First-principles data

Q: What does r²SCAN give for a Zn atom (bonded to 4 O; 2.41 Å from the defect) at an O vacancy holding two H (charge +2; as one H on metal and a hydroxyl; the missing O was bonded to 3 Ga; nearest metals Ga at 1.6 Å, Ga at 2.1 Å, Ga at 2.7 Å, Ga at 2.9 Å and In at 3.4 Å) in a-InGaZnO4 model prepared by cooling at 3 K/ps (remark: not checked against measurements; a learned potential made the glass; includes a lasting rearrangement of the glass; without the cell's charged background, about 0.2 eV higher per unit of positive charge; with the core hole its sign may differ)?
A: The initial-state Zn 1s core-level binding energy shift relative to the Zn average in the defect-free film is 0.40 eV and the Zn 1s binding energy shift in the initial-state approximation, relative to the same atom without the defect is 0.28 eV.